First-principles data

Formula; System; Theory; Remark; ¹⁷O C_Q [MHz]
amorphous InGaZnO4; "O atom (bonded to 2 In and 2 Ga; 3.97 Å from the defect) at an O vacancy holding one H (charge -1; as H on metal; the missing O was bonded to 3 In and 1 Zn; nearest metals Zn at 1.6 Å, In at 1.9 Å, In at 2.4 Å, In at 2.4 Å and Ga at 3.5 Å)"; LAK on r²SCAN geometries; "such values missed their lab check; a learned potential made the glass; metals trap two of the electrons, and in HSE06 such forms are almost never as stable as charge +1"; -1.45